First-principles data

Calculations on an O atom (bonded to 3 In and 1 Zn at 1.91 to 2.31 Å) in amorphous In-Zn mixed oxide with a molar In-to-Zn ratio of 2:1 (pristine structure from quench run 2) with LAK on r2SCAN geometries (remark: such values missed their lab check; a learned potential made the glass) yield a C_Q (e²qQ/h) of ¹⁷O of -1.55 MHz.

Calculations on an O atom (bonded to 2 In and 2 Zn; 3.15 Å from the defect) at interstitial H (charge -1; as H on metal; nearest metals In at 1.7 Å, In at 1.9 Å, In at 2.7 Å, In at 2.8 Å and In at 3.4 Å) in amorphous In-Zn mixed oxide with a molar In-to-Zn ratio of 1:1 with r2SCAN (remark: such values missed their lab check; a learned potential made the glass; usually not the lowest form at this charge) yield a C_Q (e²qQ/h) of ¹⁷O of -3.23 MHz and a quadrupolar asymmetry parameter ηQ of 0.67.